{"formula": "pristine ruthenium (0001) substrate", "case": "surface Ru atom (bonded to 9 Ru, and to O of the adsorbate; 0.1 Å above the adsorbate-free surface's top heavy atom; one of 3 alike) beside adsorbed atomic O, adsorption density 0.99 nm⁻²", "xc": "r2SCAN+rVV10", "min. Ru-Ru bond distance [Å]": 2.58, "d_max(Ru–Ru) [Å]": 2.87, "substrate–adsorbate bond distance d(Ru–O) [Å]": 1.98}